Calculated properties

According to r²SCAN, V_O near the a-HfO2/a-SiO2 interface (2.0 Å into the amorphous HfO2 from interface 1, total charge 0, reaction: among the atoms of the O vacancy + H2, a step that breaks Hf-H, Hf-O, Hf-H, Hf-O, Hf-O and Hf-H and forms Hf-O, Hf-H, Hf-O, Hf-O, Hf-O, Hf-O, Hf-H, Hf-H and O-Si) (remark: one path at one site in one model; may include a change elsewhere in the stack; not checked against measurements) has an EFS − E(site⁰) − E(H2, gas) of -0.99 eV.

At the r²SCAN level, an O vacancy near the interface of amorphous SiO2 on amorphous InGaZnO4 (model 2) (1.2 Å into the amorphous InGaZnO4 from interface 1, total charge 0, reaction: the O vacancy + H2 → 2 H on its cations) (remark: one path at one site in one model; the products have a lower arrangement; not checked against measurements) shows an EFS − E(site⁰) − E(H2, gas) of 0.44 eV.

At the HSE06 level, V_O near the a-Al2O3/a-InGaZnO4 interface (5.1 Å into the amorphous Al2O3 from interface 1, total charge 0, reaction: the O vacancy + H2 → 2 H on its cations) (remark: one path at one site in one model; not checked against measurements) shows an EFS − E(site⁰) − E(H2, gas) of -0.05 eV.